DFT results

With HSE06, we obtain for NiPt4CrP (P4/mmm) a magnetization M of 0.7 μ_B/atom.